| crystal | space group | system | method | remark | result | experiment |
|---|---|---|---|---|---|---|
| FeLiO₆Ti₂ | #146 | - | TASK | not the ground state | magnetic moment 0.50 Bohr magnetons per atom | - |
| strontium hafnium oxide | #63 | Ca_{Sr} center (4-fold site), 1 out of 8 | r2SCAN+D3(BJ) | - | substitutional energy 0.18 eV | - |
| BiClF₂ | #63 | - | optB86b-vdW | - | calculated bandgap energy 3.32 eV | - |
| lanthanum titanium trioxide | #12 | (001) surface plane, 5.8 Å thin film | r²SCAN | - | calculated bandgap energy 0.40 eV | bulk LaTiO3 (phase not stated): band gap 0.2 eV (Mott insulating phase, approximate) |
| Hf5TiCo4Li6 | Amm2 | - | OFR2 | doubtful: it includes the strain energy of another functional's geometry | formation energy referenced to the P-62m phases of Hf₃Co₂Li₃ and Ti₃Co₂Li₃ 6.614 meV per atom | - |
| Se₄SnZr | #36 | 2D slab, layer count 3 | HSE06+D3(BJ) | - | calculated direct band gap 1.219 eV | - |
| InSSe₂Y₄ | #139 | - | r²SCAN | - | Debye temperature ΘD from the average sound velocity 322.0 K | - |
| CaMg₈Pd₄ | #12 | Ti_{Ca} center, 1 out of 4 | r²SCAN | - | electronic DOS in a window of about ±0.4 eV centered on the Fermi energy 0.406 states/eV per atom; spin polarization around the Fermi energy 3.51 %; net spin magnetisation per cell 2.757 μB; max. atomic spin moment ms 1.855 μB | - |
| BaGe₂Pd | #166 | (10-10) surface plane, 12.4 Å thin film | HSE12s | doubtful: it includes the strain energy of another functional's geometry | surface energy γ 0.81 J/m^2 | - |
| ordered GeSe₀.₇₅S₀.₂₅ | #8 | - | vdW-DF | doubtful: it includes the strain energy of another functional's geometry | formation energy referenced to the P3m1 phases of GeS and GeSe 3.475 meV per atom | - |
| Pt2Cu | Cmcm | - | MS1 | - | electronic DOS in a window of about ±0.2 eV centered on the Fermi energy 0.958 states/eV per atom | - |
| Ta3Mo5 | Im-3m | - | optB88-vdW | - | electronic DOS in a window of about ±0.4 eV centered on the Fermi energy 0.575 states/eV per atom | - |
| CuHfZn | #189 | (10-10) surface plane, 17.5 Å thin film | GGA-PBEsol | - | electronic DOS in a window of about ±0.2 eV centered on the Fermi energy 0.761 states/eV per atom | - |
| Ag₃AuIn₈ | #221 | - | r²SCAN | - | electronic DOS in a window of about ±0.4 eV centered on the Fermi energy 0.341 states/eV per atom | - |
| B2 RuTi | #221 | - | rMS-RPBEl | - | electronic DOS in a window of about ±0.4 eV centered on the Fermi energy 0.247 states/eV per atom | - |
| CaMgAl | C2/m | neutral Al vacancy, 36-atom cell | HSE12s | - | electronic DOS in a window of about ±0.4 eV centered on the Fermi energy 0.463 states/eV per atom | - |
| Au₃Ga₄IrLa₂ | #115 | - | r²SCAN | - | electronic DOS in a window of about ±0.4 eV centered on the Fermi energy 0.509 states/eV per atom | - |
| HgZnSe2 | Cm | - | HISS | - | calculated bandgap energy 1.21 eV | - |
| Ti3Te2 | I4/mmm | - | r2SCAN+rVV10 | - | calculated bandgap energy 0.00 eV | - |
| O₁₂Ti₆W | #148 | - | MACE-MPA-0 (machine-learned potential) | - | bulk elastic modulus 181 GPa | - |
| IrRuSi₂Sr | #119 | (100) surface plane, 12.5 Å thin film | r2SCAN+SOC | - | surface energy γ 1.87 J/m^2 | - |
| Ca₃N₃W | #176 | (0001) surface plane, 7.5 Å thin film | r²SCAN | doubtful | vacuum work function 2.74 eV | - |
| ZrTa4Co | P4/mmm | - | PBEsol+DMFT | - | maximum PM-phase persistent d-shell moment 0.290 μB; largest instantaneous d-shell magnetic moment 1.506 μB; quasiparticle mass renormalization 1.094 | - |
| ordered Sn₀.₅Ge₁.₅C | #156 | neutral Geᵢ center, periodic cell with 24 atoms | v2-sregTM | - | electronic DOS in a window of about ±0.4 eV centered on the Fermi energy 0.151 states/eV per atom | - |